Simulation summary

Q: What does WC give for TaGa2 (space group P6/mmm)?
A: The calculated band gap is 0.00 eV.